Formula, Space group, Case, Theory, Result
Sr8Zr7WO24, P-1, (001) surface, r²SCAN, surface energy σ 1.25 J/m²
KCuZrS3, "Cmcm, orthorhombic", -, a fit to the RPA's screening (on r2SCAN's bands), inverse screening length 1.26 Å⁻¹
Ca2Si5N8, "Cc, monoclinic", -, r²SCAN, bulk modulus B 175 GPa
La5AgTe4, Immm, -, r²SCAN, lowest antisite pair formation energy -0.13 eV